wurtzite aluminum nitride (P63mc), Co replacing Al (Co_Al), charge -2, spin 1, about C1 symmetry, nucleus: Al with 4 N at 1.81 to 1.94 Å, 3.01 Å from the atom with the most spin / DD-PBE0 on HSE06 geometries / quadrupole coupling eQVzz/h of ²⁷Al: -8.13 MHz / net spin on the atom (in its Voronoi cell): -0.004 electrons
alpha-alumina, Hf-Si pair (Hf_Al–Si_Al), charge +1, spin 1/2, about C3 symmetry, nucleus: Al with 6 O at 1.83 to 2.05 Å, 3.37 Å from the atom with the most spin, mean of 3 alike / HSE06 (remark: this charge is never the stable one) / quadrupole coupling eQVzz/h of ²⁷Al: 3.88 MHz / field-gradient asymmetry η: 0.08 / net spin on the atom (in its Voronoi cell): 0.002 electrons / net p spin on the atom (in its PAW sphere): 0.001 electrons